| Formula | System | Theory | Remark | Transition level above valence band of amorphous InGa3Zn2O8 (+1/0) [eV] | Transition level below conduction band of amorphous InGa3Zn2O8 (+1/0) [eV] | Transition level above valence band of amorphous HfO2 (+1/0) [eV] | Transition level below conduction band of amorphous HfO2 (+1/0) [eV] |
|---|---|---|---|---|---|---|---|
| near-interfacial V_O in an amorphous HfO2/InGa3Zn2O8 bilayer, both layers amorphous | d = 0.9 Å from interface 2 into a-HfO2, first shell 2 Hf / 1 Zn | DFT-HSE06 | one site in one model; one charge is only metastable; not converged with the cell's size; this method missed its lab check | 2.91 | -0.04 | 2.83 | 2.72 |